DFT results

compound	space group	case	method	result
hafnium molybdenum sulfide HfMoS$_3$	No. 11	-	LDA	N(E) within ~0.2 eV of E$_F$ 0.277 states/eV per atom
Ge$_2$O$_3$H$_2$	No. 148	+0.75% shear, axes [11$\bar{2}$0] and [1$\bar{1}$00]	GLLB-SC	calculated minimum vertical band gap 7.747 eV